DFT results

rock salt hafnium nitride, Cd(Hf) center, 12.5% Cd substitution; MS1; density of states within about 0.4 eV of the Fermi energy 0.274 states/eV per atom
IrMgRhTi (space group F-43m), Fe(Rh) center, 1 in every 8 substituted; DFT-r2SCAN (remark: doubtful); density of states within about 0.4 eV of the Fermi energy 0.256 states/eV per atom
In2Ru (space group P4/mmm), Ru(In)^0 center, 24 atoms/cell; r²SCAN+D3(BJ); density of states within about 0.4 eV of the Fermi energy 0.577 states/eV per atom
Fe4ScSi2 (space group P42/mnm), Fe(Si)^0 center, 28 atoms/cell; DFT-PBEsol; density of states within about 0.4 eV of the Fermi energy 0.931 states/eV per atom; degree of spin polarisation around EF -3.05 %; net μ_spin per cell 14.51 μB; largest local magnetic moment (spin contribution) 1.084 μB
BaHO2V (space group P4/mmm); DFT-HSE06; density of states within about 0.4 eV of the Fermi energy 0.003 states/eV per atom; largest local magnetic moment (spin contribution) 1.583 μB
Cr3Si-type NiV3, In(Ni) center, 1 in every 8 substituted; mBEEF; density of states within about 0.4 eV of the Fermi energy 1.278 states/eV per atom
thallium monotelluride (TlTe) (space group C2/c), Cd(Tl) center, 1 in every 16 substituted; DFT-PBEsol (remark: doubtful); density of states within about 0.4 eV of the Fermi energy 0.211 states/eV per atom
AlGaRu2Ta2 (space group Amm2); DFT-PBEsol (remark: doubtful: it relaxed to a cell whose proportions differ from the given one's by over 8%); density of states within about 0.4 eV of the Fermi energy 0.610 states/eV per atom